DFT results

With r2SCAN, we obtain for a neutral Al vacancy in GaAl3N4 (space group Pmn21) (site 2a at 0 0.83 0.5, Al-rich) a defect formation energy without geometry optimisation of 10.19 eV and a net moment change of 3 μ_B.
With r²SCAN+U, we obtain for a neutral O vacancy in orthorhombic perovskite CaCoO3 (space group Pnma) (site 4c at 0.48 0.25 0.58, O-rich) a defect formation energy without geometry optimisation of 1.47 eV and a net moment change of 0.6 μ_B.
Calculations on a neutral Mg vacancy in NaMgAs (space group P4/nmm) (Mg-rich) with r2SCAN yield a defect formation energy without geometry optimisation of 3.60 eV and a net moment change of 1.8 μ_B.
With r2SCAN, we obtain for a neutral missing O atom in barium disilicate (BaSi2O5) (space group No. 15) (8f position, fractional coordinates 0.07, 0.12, 0.18, oxygen-rich environment) a defect formation energy without geometry optimisation of 6.69 eV and a net moment change of 0.0 μ_B.
With r2SCAN, we obtain for a neutral missing Ge atom in Ba3Ge4Rh4 (space group No. 217) (under germanium-rich conditions) a defect formation energy without geometry optimisation of 3.12 eV and a net moment change of 0.0 μ_B.
Calculations on a neutral missing Sr atom in SRO (SrRuO3) (space group No. 20) (4a site (0.03, 0, 0), Sr-rich conditions) with r2SCAN yield a defect formation energy without geometry optimisation of 6.83 eV and a net moment change of 0.7 μ_B.
With r²SCAN+rVV10, we obtain for a neutral missing Ag atom in AgNbO7Se2 (space group No. 63) (under silver-rich conditions) a defect formation energy without geometry optimisation of 1.37 eV and a net moment change of 0.9 μ_B.
Calculations on a neutral missing Lu atom in Lu2O7Ru2 (space group No. 227) (under lutetium-rich conditions) with r2SCAN yield a defect formation energy without geometry optimisation of 11.63 eV and a net moment change of 2.8 μ_B.